Simulation summary

r2SCAN+rVV10 run on CdAg₂I₄ [I-42m] finished: calculated energy gap = 2.15 eV